Computed values

GGA-PBEsol predicts that the (110) CsCl-type ruthenium aluminide surface (8.4 Å thick film) has a work function of 4.75 eV.

r²SCAN predicts that a neutral Pt-on-Ga antisite (5-fold site) in YPtGa3 (I-4m2) (25-atom cell) has a density of states within about 0.4 eV of the Fermi level of 0.403 states/eV per atom.

GGA-PBE predicts that the (110) surface of VNbC2 (P4/mmm) (8.7 Å film) has a mean distance to the nearest neighbour of 2.075 Å, a distance between the film's outermost nuclei of 6.625 Å and a shortest distance between two atoms of 1.938 Å.

MACE-MPA-0 (machine-learned potential) gives the (11-20) surface of ScCu2GaO4 (P-3m1) (4.6 Å film) a surface energy of 1.00 J/m2.

LDA predicts that monoclinic Mo$_{2}$S$_{3}$Se (No. 8) has a calculated smallest direct gap of 1.458 eV.

GGA-PBEsol gives a neutral S self-interstitial ($\mathrm{S_{i}}$) in tetragonal CuRh$_{2}$S$_{4}$ (No. 141) (supercell of 28 atoms) a largest shift of a host atom of 0.897 Å.

GGA-PBEsol gives Te-site Sb (SbTe) (next to 1 Mg and 3 Zn) in orthorhombic MgZn$_{3}$Te$_{4}$ (No. 38) (25% Sb doping, -0.75% biaxial strain in the (001) plane) a lattice constant a of 4.314 Å, a lattice constant b of 8.652 Å, a lattice constant c of 12.48 Å, a mean distance from the doped site to its 4 nearest neighbours of 2.651 Å and a change in volume per atom of 0.116 %.

r²SCAN gives the (110) orthorhombic VGeSi surface (No. 22) (4.1 Å thick film) a work function of 4.18 eV.